compound	system	method	remark	O 1s binding energy shift without final-state effects, relative to the O average in the defect-free film [eV]	defect-induced initial-state shift in the O 1s binding energy of the same atom [eV]
melt-quenched amorphous InGaZnO4 (quench rate 270 K/ps)	O atom (bonded to 1 In, 2 Ga and 1 Zn; 2.73 Å from the defect) at an O vacancy (charge 0; the missing O was bonded to 2 In, 1 Ga and 1 Zn; nearest metals Zn at 1.8 Å, In at 1.9 Å, In at 2.7 Å, Ga at 3.3 Å and Ga at 3.5 Å)	r2SCAN	not checked against measurements; a learned potential made the glass; includes a lasting rearrangement of the glass; with the core hole its sign may differ	0.43	-0.17